Calculated properties

CaY2Cu6 (space group P6/mmm) was studied in r2SCAN+SOC (remark: doubtful: it includes the strain energy of another functional's geometry), where its formation energy equals -0.18 eV per atom.
Within Hartree-Fock, Mg11SbZn6S18 (space group P1) is found to have a max. atomic spin moment ms of 0.639 μ_B.
The (110) surface of MgCo3Al2 (space group P4/mmm) (4.0 Å thick film) was studied in DFT (PBEsol), where its E_vac − EF equals 4.09 eV.
Within EV93, La substituting for Nb (12-fold site) in Nb5Te4 (space group I4/m) (1 in 15) is found to have a DOS near EF (about ±0.4 eV) of 0.684 states/eV per atom.